formula, space group, system, theory, remark, result
rhombohedral As2LaZr, No. 166, -, SevenNet-l3i5 (machine-learned potential), -, elastic constant C44 62.46 GPa; Poisson's ratio (Hill average) 0.301; longitudinal speed of sound in a polycrystal 4.676 km/s; transverse speed of sound in a polycrystal 2.492 km/s; elastic Debye temperature 286.3 K
tetragonal MnPt6Zn, No. 123, -, SevenNet-0 (machine-learned potential), -, elastic constant C44 54.44 GPa; Poisson's ratio (Hill average) 0.409; longitudinal speed of sound in a polycrystal 3.918 km/s; transverse speed of sound in a polycrystal 1.540 km/s; elastic Debye temperature 209.3 K
Sc4AgNi2Zn, R-3m, -, SevenNet-0 (machine-learned potential), -, elastic constant C44 14.12 GPa; Poisson's ratio (Hill average) 0.408; longitudinal speed of sound in a polycrystal 4.250 km/s; transverse speed of sound in a polycrystal 1.678 km/s; elastic Debye temperature 217.7 K
Zn2SbNi3O8, R-3m, -, PET-OMat-S (machine-learned potential), not the ground state, elastic constant C44 61.48 GPa; Poisson's ratio (Hill average) 0.316; longitudinal speed of sound in a polycrystal 6.232 km/s; transverse speed of sound in a polycrystal 3.230 km/s; elastic Debye temperature 482.2 K
tetragonal Al4Fe3, No. 139, -, SevenNet-l3i5 (machine-learned potential), doubtful: the cell is unstable against strain in DFT, elastic constant C44 36.07 GPa; Poisson's ratio (Hill average) 0.358; longitudinal speed of sound in a polycrystal 6.037 km/s; transverse speed of sound in a polycrystal 2.837 km/s; elastic Debye temperature 408.2 K
tetragonal CrRu8, No. 139, -, MACE-MPA-0 (machine-learned potential), -, elastic constant C44 238.4 GPa; Poisson's ratio (Hill average) 0.243; longitudinal speed of sound in a polycrystal 6.987 km/s; transverse speed of sound in a polycrystal 4.073 km/s; elastic Debye temperature 560.1 K
tetragonal GaInSe2, No. 84, -, GGA-PBEsol, -, elastic constant C44 -1.15 GPa; median energy of the optical transitions 3.715 eV
rhombohedral MgS2Sc, No. 166, -, PET-OMAD-S (machine-learned potential), -, elastic constant C44 64.56 GPa; Poisson's ratio (Hill average) 0.261; longitudinal speed of sound in a polycrystal 6.928 km/s; transverse speed of sound in a polycrystal 3.940 km/s; elastic Debye temperature 504.6 K
tetragonal Pb2SSe3Sn2, No. 99, -, PET-OMAD-S (machine-learned potential), -, elastic constant C44 7.81 GPa; Poisson's ratio (Hill average) 0.309; longitudinal speed of sound in a polycrystal 3.232 km/s; transverse speed of sound in a polycrystal 1.700 km/s; elastic Debye temperature 189.3 K
trigonal CCrGaV, No. 164, -, MACE-MPA-0 (machine-learned potential), -, elastic constant C44 84.33 GPa; Poisson's ratio (Hill average) 0.280; longitudinal speed of sound in a polycrystal 6.528 km/s; transverse speed of sound in a polycrystal 3.611 km/s; elastic Debye temperature 528.2 K
tetragonal CaPt6Ti, No. 123, -, PET-OMat-S (machine-learned potential), -, elastic constant C44 90.69 GPa; Poisson's ratio (Hill average) 0.314; longitudinal speed of sound in a polycrystal 4.073 km/s; transverse speed of sound in a polycrystal 2.120 km/s; elastic Debye temperature 278.9 K
cubic GeLiLuPd, No. 216, -, r²SCAN, -, elastic constant C44 65.51 GPa; Poisson's ratio (Hill average) 0.314; longitudinal speed of sound in a polycrystal 4.166 km/s; transverse speed of sound in a polycrystal 2.171 km/s; elastic Debye temperature 284.5 K
MgHg3S4, R3m, -, PET-MAD-S 1.6 (machine-learned potential), -, elastic constant C44 12.52 GPa; Poisson's ratio (Hill average) 0.384; longitudinal speed of sound in a polycrystal 3.441 km/s; transverse speed of sound in a polycrystal 1.491 km/s; elastic Debye temperature 170.9 K
rhombohedral AlKO6PbSn, No. 146, -, MACE-MPA-0 (machine-learned potential), -, elastic constant C44 50.40 GPa; Poisson's ratio (Hill average) 0.285; longitudinal speed of sound in a polycrystal 5.564 km/s; transverse speed of sound in a polycrystal 3.053 km/s; elastic Debye temperature 428.1 K
tetragonal Al2HgTe4, No. 111, -, PET-OMAD-S (machine-learned potential), -, elastic constant C44 16.95 GPa; Poisson's ratio (Hill average) 0.298; longitudinal speed of sound in a polycrystal 2.986 km/s; transverse speed of sound in a polycrystal 1.600 km/s; elastic Debye temperature 168.2 K
tetragonal Cd5SeTe4, No. 82, -, PET-MAD-S 1.6 (machine-learned potential), -, elastic constant C44 18.77 GPa; Poisson's ratio (Hill average) 0.351; longitudinal speed of sound in a polycrystal 3.166 km/s; transverse speed of sound in a polycrystal 1.516 km/s; elastic Debye temperature 156.8 K
tetragonal Ga2TiZn, No. 123, -, SevenNet-l3i5 (machine-learned potential), -, elastic constant C44 30.27 GPa; Poisson's ratio (Hill average) 0.360; longitudinal speed of sound in a polycrystal 4.577 km/s; transverse speed of sound in a polycrystal 2.138 km/s; elastic Debye temperature 288.3 K
rhombohedral F6FeRb, No. 166, in the unit cell of RbRuF6, GGA-PBEsol, -, elastic constant C44 3.48 GPa; largest spin moment on one atom 2.359 μB
trigonal Cr6O, No. 162, -, PET-OMat-S (machine-learned potential), -, elastic constant C44 22.57 GPa; Poisson's ratio (Hill average) 0.298; longitudinal speed of sound in a polycrystal 4.267 km/s; transverse speed of sound in a polycrystal 2.288 km/s; elastic Debye temperature 290.8 K
tetragonal Li8Pt, No. 139, -, PET-OMAD-S (machine-learned potential), -, elastic constant C44 14.63 GPa; Poisson's ratio (Hill average) 0.266; longitudinal speed of sound in a polycrystal 3.646 km/s; transverse speed of sound in a polycrystal 2.060 km/s; elastic Debye temperature 266.9 K
trigonal Br2H4Pb3, No. 164, -, LDA, -, elastic constant C44 12.07 GPa; Poisson's ratio (Hill average) 0.316
hexagonal Sb2ZnZr6, No. 189, -, PET-OMat-S (machine-learned potential), -, elastic constant C44 61.64 GPa; Poisson's ratio (Hill average) 0.300; longitudinal speed of sound in a polycrystal 4.900 km/s; transverse speed of sound in a polycrystal 2.618 km/s; elastic Debye temperature 310.4 K
tetragonal Pt6SnTa, No. 123, -, PET-OMat-S (machine-learned potential), -, elastic constant C44 51.01 GPa; Poisson's ratio (Hill average) 0.367; longitudinal speed of sound in a polycrystal 3.935 km/s; transverse speed of sound in a polycrystal 1.806 km/s; elastic Debye temperature 238.5 K
rhombohedral CdInSSb, No. 160, -, MACE-MPA-0 (machine-learned potential), -, elastic constant C44 14.52 GPa; Poisson's ratio (Hill average) 0.334; longitudinal speed of sound in a polycrystal 3.575 km/s; transverse speed of sound in a polycrystal 1.787 km/s; elastic Debye temperature 189.5 K